Crystal	Space group	Theory	Remark	Mixing energy relative to Sr$_3$CaO$_4$ and Sr$_3$CaS$_4$ in the Pm-3m structure [meV per atom]
Sr3CaS3O	P4/mmm	SG4	doubtful: the cell and its end members may not have kept one structure	159.6